Calculated properties

a-InGaZnO₄:H_i, sample-averaged, EF = CBM, ½H₂ reference by r²SCAN (remark: a learned potential made the glass; not checked against measurements) => formation energy of the most favorable site in the +1 charge state -1.22 eV, ΔEf(q = -1) at the lowest-energy site, with q = -1 limited to the hydride 0.78 eV